Simulation summary

compound	symmetry	case	functional	remark	result
Ni₂ZrSnO₆	R3	-	GAM	not the ground state	highest spin magnetic moment among all atomic sites 1.527 μB
Sc₄RhInGa₂	R-3m	-	PBEsol	-	mean density of states in a window of roughly ±0.2 eV centred on E_F 0.521 states/eV per atom; modulus of rigidity (Hill average) 34.18 GPa; Hill-averaged Young's modulus 91.40 GPa; elastic constant C11 150.6 GPa; elastic constant C12 75.83 GPa; elastic constant C13 52.34 GPa
In₆Ga₂TeSe₇	-	freestanding sheet	HSE06	doubtful	ionization potential 6.3 eV
MgIr₂Sn₂	Pmmn	neutral vacant Mg site, 30-atom cell, from the pure elements	r2SCAN+SOC	doubtful: it includes the strain energy of another functional's geometry	E_f 2.4 eV
Ag5Cu3	C2/m	-	HSE06	-	calculated VBM–CBM gap 0.0 eV
Zr₂NbCo₄Ge₄	Imm2	-	r2SCAN	-	formation energy from the elements -0.5 eV atom⁻¹
K₃TiNb₂O₉	P-3m1	neutral vacant O site (next to 1 Nb and 1 Ti), 30-atom cell, from the pure elements	MS1	doubtful: it includes the strain energy of another functional's geometry	E_f -0.4 eV
SrAuP	P-6m2	-	LDA	-	mean density of states in a window of roughly ±0.4 eV centred on E_F 0.236 states/eV per atom
YRh₂B₂C	I4/mmm	(100) surface plane, 3.7 Å film	LDA	-	work function 4.5 eV
In₄Ga₃As₄Sb₃	Cm	neutral As interstitial, 42-atom cell	SG4	-	calculated highest occupied to lowest unoccupied eigenvalue gap 0.000 eV
Ta₃W₂Mo₃	Immm	(010) surface plane, 9.0 Å film	r2SCAN	doubtful	mean density of states in a window of roughly ±0.2 eV centred on E_F 0.561 states/eV per atom
CoNi₃Mn₄	Im-3m	-	revTPSS	-	magnetization M 2.3 Bohr magnetons per atom
Ga₈N₃As₄Sb	P3m1	-	PET-MAD-S 1.6 (machine-learned potential)	-	formation energy from the elements -0.1 eV atom⁻¹
211 MAX phase V₂AlC	-	substitutional Sb on the Al site, 1 in 8	HISS	-	mean density of states in a window of roughly ±0.4 eV centred on E_F 0.422 states/eV per atom
YAgSe₂	P-3m1	(11-20) surface plane, 4.0 Å film	PBEsol	-	calculated VBM–CBM gap 1.3 eV
TiSi₃O₈	P3	neutral vacant O site (site 4 of 4), 36-atom cell, from the pure elements	HSE06	-	E_f 5.6 eV
Ta3MoSi2C6	P3m1	-	PBEsol	-	mean density of states in a window of roughly ±0.4 eV centred on E_F 0.388 states/eV per atom
karelianite (V₂O₃)	-	(10-11) surface plane, 4.0 Å film	r2SCAN	-	average nearest-neighbour interatomic distance 1.828 Å; separation of the film's two opposite outermost atomic planes 3.945 Å; smallest interatomic separation 1.791 Å
RhPt₂Sn₄	C2/m	-	HSE06	-	mean density of states in a window of roughly ±0.4 eV centred on E_F 0.292 states/eV per atom
TaNiSi	P-62m	(10-10) surface plane, 5.3 Å film	PBEsol	-	mean density of states in a window of roughly ±0.2 eV centred on E_F 0.961 states/eV per atom
Ta₃Mo	Fm-3m	-	HSE06	-	calculated VBM–CBM gap 0.0 eV
SrMnSn	P4/nmm	-	r2SCAN+rVV10	-	highest spin magnetic moment among all atomic sites 4.343 μB
Sc₄Hf₄Co₃IrCu₄	P-43m	-	r2SCAN	doubtful: it includes the strain energy of another functional's geometry	formation energy from the elements -0.3 eV atom⁻¹
Y2SnN	R-3m	(11-20) surface, 7.0 Å film	PBEsol	-	E_surf 1.3 J m-2